We ran PBEsol on CoRhTe2Br2 (Pm) (remark: doubtful: it includes the strain energy of another functional's geometry) and found that its E_mix (ref. CoTeBr and RhTeBr, both R3m) is 6.844 meV atom⁻¹.
When Co3RhTe4Br4 (R3m) is calculated with HSE06 (remark: doubtful: it includes the strain energy of another functional's geometry), the E_mix (ref. CoTeBr and RhTeBr, both R3m) is 4.030 meV atom⁻¹.
We ran HSE06 on CoRh₃Te₄Br₄ (R3m, No. 160) (remark: doubtful: it includes the strain energy of another functional's geometry) and found that its E_mix (ref. CoTeBr and RhTeBr, both R3m) is 2.574 meV atom⁻¹.